Simulation summary

Q: What does HSE06 on r2SCAN geometries give for α-Ga2O3 (R-3c) containing 1.3×10²¹ cm⁻³ substitutional H on O sites (2.08% site fraction) (periodic array of neutral dopants, at the undoped r2SCAN lattice, no spin-orbit coupling) (remark: not checked against measurements)?
A: The Bloch character of the unfolded band at the Fermi energy is 67 %, the H character of the band at the Fermi surface is 0.7 % and the Fermi-surface band character from the original atom on the dopant site, before substitution is 1.0 %.

Q: What does r²SCAN give for the polar Pca2₁ phase of HfO2 with 18.8 cat.% Eu and compensating vacancies on 4.69% of O sites (stress-free, one quasi-random Hf26Eu6O61 cell, single domain, axis 1 the long one and 3 along the polarization as counted from fluorite) (remark: not checked against measurements; the polar phase is strongly distorted; a more distorted form of the stress-free polar phase is lower)?
A: The d31 is 21.0 pm/V, the d32 is 1.6 pm/V, the d15 is 21.1 pm/V and the d24 is 30.4 pm/V.

Q: What does ωB97X-D3(BJ) give for gaseous CoCp(CO)(py)⁻ (doublet, anion of: carbonyl(cyclopentadienyl)(pyridine)cobalt)?
A: The net atomic charge of cobalt in the Hirshfeld scheme is 0.13 e, the cyclopentadienyl Hirshfeld charge q(Cp) is -0.43 e, the Hirshfeld (stockholder) charge of bound CO is -0.16 e, the HPA charge on the py ligand is -0.55 e, the integrated spin density on the Co atom (Hirshfeld partitioning) is 1.85 and the Cp spin population (Hirshfeld) is 0.15.

Q: What does HSE06 on r2SCAN geometries give for N-site-doped GaN (P63mc, [F]/([F]+[N]) = 6.25%, N_F = 2.7×10²¹ cm⁻³) (periodic array of neutral dopants, at the undoped r2SCAN lattice, site symmetry m, no spin-orbit coupling) (remark: not checked against measurements; another form is close in energy, and other methods may prefer it)?
A: The doping-induced shift of the lowest sublevel of the split valence band edge is -0.171 eV, the spectral weight in the lowest-energy level arising from valence band edge splitting is 38 %, the doping shift ΔEv of the second-lowest-energy component of the split VB edge is -0.118 eV and the weight of the second-lowest split VBM level in the spectral function is 43 %.

Task: estimate the HSE06 on r2SCAN geometries result for a Zn atom (bonded to 4 O at 1.90 to 2.12 Å) in amorphous oxide of In and Zn in the atomic ratio 1:5 (defect-free, quenched sample 6) (remark: such values missed their lab check; a learned potential made the glass).
Answer: QCC C_Q for Zn-67 -26.2 MHz

Q: What does r²SCAN give for Ti substituting for Si at the coincidence interface of Si-terminated CoSi2(111) with Ti(0001) (substituting on the most open Si site, one solute atom per 0.86 nm², matched at 7:12 surface cells, rotated by 10.9°, Ti strained by -2.2% and -2.2%) (remark: not checked against measurements; an idealized interface, with no sites tried inside the Ti; the partner has distorted; the host has moments that may be an artifact; the interface was relaxed in a higher electronic state)?
A: The solute segregation energy, referenced to a substitutional site in bulk CoSi2 (negative values favour segregation) is -0.45 eV.

Q: What does r2SCAN + T-matrix and Boltzmann transport give for Te-site Si (Si_Te) in TeZn (charge -2, no free-carrier scattering) (remark: this method missed its lab check on dopants that give free carriers; the defect's scattering is probably a little low; the change in the bonds probably reaches beyond the atoms calculated)?
A: The defect concentration for a 10% reduction in lattice thermal conductivity at 300 K is 3.2e+19 cm⁻³ and the defect concentration for a 50% reduction in lattice thermal conductivity at 300 K is 4.6e+20 cm⁻³.

Q: What does PBEsol give for the Mo impurity on the (111) surface of cubic Ir [Fm-3m, no. 225] (unreconstructed, with the B step (close-packed, with a triangular microfacet), on the vicinal (332) surface with terraces 12.5 Å wide, one Mo per 8.1 Å of step, with Mo in place of a step-edge Ir atom) (remark: converged only to about 0.04 eV)?
A: The WF shift vs. the pristine surface is 0.03 eV.